Simulation summary

[PW91] AlB2N3 (100) [I-4m2], 8.1 Å slab: ionization potential = 5.39 eV
[HSE06] ordered Hg0.5Cd0.5Se0.5Te0.5 (11-20) [R3m], 6.8 Å slab: ionization potential = 5.76 eV
[LDA] Ga3PSb2 [Imm2], (100) surface, 8.3 Å film: ionization potential = 5.00 eV
[PBE] In2AlP2As (010) [Imm2], 12.4 Å slab: ionization potential = 5.18 eV
[PBEsol] Sc2SeTeS, nanosheet (remark: doubtful): ionization potential = 5.62 eV
[PBE] Ti2NCl (11-20) [P-6m2], 4.5 Å slab: ionization potential = 4.14 eV
[HSE06@PBE] ordered W0.5Mo0.5Te2 [Pmma], nanosheet, 3-layer: ionization potential = 4.81 eV
[PBE] InYAl2N4 (indium yttrium aluminum nitride) [P3m1], (11-20) facet, 8.5 Å slab: ionization potential = 4.36 eV
[HSE06@PBE] SnO [Pmn21], sheet, 1 layer: ionization potential = 6.03 eV [experiment: SnO (P4/nmm): ionisation energy 4.65 eV (film, p-type, measured in air, photoelectron spectroscopy in air)]
[WC] Ge2N2O (010) [Cmc2_1], 8.8 Å slab: ionization potential = 6.52 eV
[HSE06@PBE] wolframite-type MgWO4 [P2/c], (001) surface, 10.0 Å film: ionization potential = 8.93 eV
[PBEsol] In2Ga4Se3Te2S, nanosheet (remark: doubtful): ionization potential = 5.62 eV
[PBE] ordered Sn0.5Ge0.5Se0.25Te0.75 (010) [Cm], 8.6 Å slab: ionization potential = 4.61 eV
[RPBE] half-Heusler HfNiSi (110), 4.0 Å slab: ionization potential = 3.73 eV
[PBE] alpha-tin monosulfide (010), 8.0 Å slab: ionization potential = 5.05 eV [experiment: SnS (Pnma): ionisation energy 4.71 eV (single crystal, 300 K, XPS)]
[LDA] Pt2SSe2Te [P3m1], sheet, 1 layer (remark: doubtful): ionization potential = 5.39 eV